Calculated properties

rubidium gadolinium copper selenide (RbGd₂CuSe₄) [#63] by hybrid DFT (HSE06) → computed bandgap 1.7 eV
praseodymium gallium telluride (Pr₃GaTe₂) [#70] by Boltzmann equation in r²SCAN+rVV10 (remark: without scattering by electrons; metallic, and in good metals electrons carry most of the heat; the lattice part leaves out scattering by electrons, so may be too high) → r2SCAN Boltzmann-transport lattice thermal conductivity anisotropy (highest/lowest direction) at 300 K 1.23, lattice contribution to the thermal conductivity along the least conducting axis at 300 K, calculated by solving the BTE with the r²SCAN functional 9.64 W/(m·K), average κ_lat (r2SCAN+vdW, 300 K) 10.9 W/(m·K)
HgAg₂GeTe₃S [#8] by hybrid DFT (HSE06) → computed minimum vertical gap between the valence and conduction bands 0.75 eV, computed E_g (with SOC) 0.60 eV
CrTiO₄H [#26] by derived from displacements and Berry phases for the dielectric response (r²SCAN+U) → mean polar phonon frequency 201 1/cm
thorium aluminum silicide (ThAl₄Si₂) [#65], (111) surface by DFT (r2SCAN) → work function φ 4.0 eV
scandium chromium bromide (ScCrBr₆) [#163] by r²SCAN+U+rVV10 (remark: the magnetic order is undecided) → largest site-resolved magnetic moment 2.91 Bohr magnetons, magnetization 0.00 T, ferromagnetic stabilization energy relative to the lowest competing magnetic order 0.0 meV per magnetic atom
scandium indium oxide (Sc₃InO) [#221] by r²SCAN+rVV10 → enthalpy of formation -1.6 eV atom⁻¹
SnZn₂SiN₄ [#31] by TASK → computed bandgap 2.1 eV